Simulation summary

r2SCAN meta-GGA predicts that Ca3Al2N4 in P212121, #19 has a magnetization M of 0.00 μB per atom.